Computed values

Crystal & System & Method & Remark & Result \\
\hline
Pt_4 on monolayer h-BN & lowest flat-lying form & r2SCAN+rVV10 & the flat form may be barely stable, or a saddle & min. d(Pt–Pt), intracluster 2.47 Å; shortest interatomic distance to N in the surface 2.02 Å; Bader charge transfer from the cluster to the support (positive when the cluster loses electrons) -0.21 e; total Hirshfeld spin moment of the cluster 1.9 Bohr magnetons; cluster adhesion energy referenced to the unrelaxed gas-phase cluster in its supported shape (positive means bound) 1.33 eV \\
Pt_4 cluster on Ru(0001) with a 1/4 ML (2×2) O overlayer in hcp hollow sites & lowest flat-lying form & r2SCAN+rVV10 & the slab's magnetism may be an artefact & min. d(Pt–Pt), intracluster 2.57 Å; shortest interatomic distance to Ru in the surface 2.49 Å; Bader charge transfer from the cluster to the support (positive when the cluster loses electrons) -0.75 e; total Hirshfeld spin moment of the cluster 0.0 Bohr magnetons; cluster adhesion energy referenced to the unrelaxed gas-phase cluster in its supported shape (positive means bound) 12.93 eV \\
cluster of 4 Pt atoms on Ag(111) & lowest flat-lying form & r2SCAN+rVV10 & - & min. d(Pt–Pt), intracluster 2.51 Å; shortest interatomic distance to Ag in the surface 2.64 Å; Bader charge transfer from the cluster to the support (positive when the cluster loses electrons) -1.05 e; total Hirshfeld spin moment of the cluster 1.0 Bohr magnetons; cluster adhesion energy referenced to the unrelaxed gas-phase cluster in its supported shape (positive means bound) 9.08 eV \\
cluster of 6 Pt atoms on the bare AlN(10-10) surface & lowest flat-lying form & r2SCAN+rVV10 & - & min. d(Pt–Pt), intracluster 2.51 Å; shortest interatomic distance to N in the surface 1.97 Å; Bader charge transfer from the cluster to the support (positive when the cluster loses electrons) -1.92 e; total Hirshfeld spin moment of the cluster 0.0 Bohr magnetons; cluster adhesion energy referenced to the unrelaxed gas-phase cluster in its supported shape (positive means bound) 12.36 eV \\
cluster of 2 Pt atoms on Al(111) & lowest flat-lying form & r2SCAN+rVV10 & - & min. d(Pt–Pt), intracluster 2.85 Å; shortest interatomic distance to Al in the surface 2.32 Å; total Hirshfeld spin moment of the cluster 0.0 Bohr magnetons; cluster adhesion energy referenced to the unrelaxed gas-phase cluster in its supported shape (positive means bound) 10.76 eV \\
Pt5 cluster adsorbed on the bare (100) surface of distorted cubic TaN & lowest heaped or upright form & PBEsol & a soft, vacancy-free slab, unlike the real crystal & min. d(Pt–Pt), intracluster 2.48 Å; shortest interatomic distance to N in the surface 2.09 Å; Bader charge transfer from the cluster to the support (positive when the cluster loses electrons) -1.88 e; total Hirshfeld spin moment of the cluster 0.0 Bohr magnetons; cluster adhesion energy referenced to the unrelaxed gas-phase cluster in its supported shape (positive means bound) 14.05 eV \\
adsorbed platinum cluster of 3 atoms on the clean W-terminated WC(0001) surface & lowest heaped or upright form & r2SCAN+rVV10 & - & min. d(Pt–Pt), intracluster 2.49 Å; shortest interatomic distance to W in the surface 2.54 Å; Bader charge transfer from the cluster to the support (positive when the cluster loses electrons) -1.67 e; total Hirshfeld spin moment of the cluster 0.0 Bohr magnetons; cluster adhesion energy referenced to the unrelaxed gas-phase cluster in its supported shape (positive means bound) 11.16 eV \\
supported Pt_5 cluster on hydroxylated α-Al$_{2}$O$_{3}$(0001) at a bridging-OH density of 15.3 nm⁻² & lowest heaped or upright form & r2SCAN+rVV10 & - & min. d(Pt–Pt), intracluster 2.39 Å; shortest interatomic distance to O in the surface 2.09 Å; Bader charge transfer from the cluster to the support (positive when the cluster loses electrons) -0.21 e; total Hirshfeld spin moment of the cluster 2.1 Bohr magnetons; cluster adhesion energy referenced to the unrelaxed gas-phase cluster in its supported shape (positive means bound) 3.64 eV \\
cluster of 6 Pt atoms on Mo(110) & lowest heaped or upright form & r2SCAN+rVV10 & - & min. d(Pt–Pt), intracluster 2.58 Å; shortest interatomic distance to Mo in the surface 2.46 Å; Bader charge transfer from the cluster to the support (positive when the cluster loses electrons) -3.50 e; total Hirshfeld spin moment of the cluster 0.0 Bohr magnetons; cluster adhesion energy referenced to the unrelaxed gas-phase cluster in its supported shape (positive means bound) 22.70 eV \\
cluster of 5 Pt atoms on Ir(111) & lowest flat-lying form & r2SCAN+rVV10 & - & min. d(Pt–Pt), intracluster 2.62 Å; shortest interatomic distance to Ir in the surface 2.59 Å; Bader charge transfer from the cluster to the support (positive when the cluster loses electrons) -0.61 e; total Hirshfeld spin moment of the cluster 0.0 Bohr magnetons; cluster adhesion energy referenced to the unrelaxed gas-phase cluster in its supported shape (positive means bound) 14.44 eV \\